Computed values

[optB88-vdW on rev-vdW-DF2 geometries] (100) face of bare copper, ordered monolayer of the alkyne C14H26 (R-C≡CH → RCC* + ½ H2, R = dodecyl), Γ = 5.26 molecules nm⁻², 2/cell (remark: this kind of calculation missed its lab check; such changes were mostly too negative; noisy by about 0.05 eV): work function change upon coating = -1.93 eV
[BEEF-vdW on rev-vdW-DF2 geometries] clean (0001) facet of α-phase Al₂O₃, ordered monolayer of the phosphonic acid C11H25O4P (R-PO(OH)2 → RPO3H* + H*, R = 11-hydroxyundecyl, H* on a surface anion), Γ = 2.56 molecules nm⁻², 1/cell (remark: this kind of calculation missed its lab check; such changes were mostly too negative; protons moved, so the layer isn't quite the equation's product; includes a rearrangement of the surface): ΔΦ (vacuum level shift, no band bending) = -0.69 eV
[BEEF-vdW on rev-vdW-DF2 geometries] clean monoclinic HfO₂(1̄11), ordered monolayer of the amine C8H19N (R-NH2 → RNH2*, R = octyl), Γ = 4.58 molecules nm⁻², 2/cell (remark: this kind of calculation missed its lab check; such changes were mostly too negative): ΔΦ (vacuum level shift, no band bending) = -2.70 eV
[BEEF-vdW on rev-vdW-DF2 geometries] bare anatase TiO2(101), ordered monolayer of the carboxylic acid C5H10O2 (R-COOH → RCOO* + H*, R = butyl, H* on a surface anion), 5.17 molecules per nm², 2 per cell (remark: this kind of calculation missed its lab check; such changes were mostly too negative; protons moved, so the layer isn't quite the equation's product): ΔΦ (vacuum level shift, no band bending) = -1.48 eV
[rev-vdW-DF2] bare Mo(110), ordered monolayer of the phosphonic acid C4H11O3P (R-PO(OH)2 → RPO3* + H2, R = butyl), 3.58 molecules per nm², 1 per cell (remark: this kind of calculation missed its lab check; such changes were mostly too negative): work function change upon coating = -1.88 eV
[r2SCAN+rVV10 on rev-vdW-DF2 geometries] bare W(110), ordered monolayer of the carboxylic acid C13H26O2 (R-COOH → RCOO* + ½ H2, R = dodecyl), 3.54 molecules per nm², 1 per cell (remark: this kind of calculation missed its lab check; such changes were mostly too negative; a carboxylate has bent over, and binds through its carbon too; a packing with broken molecules is lower, so the layer may not last): work function change upon coating = -1.19 eV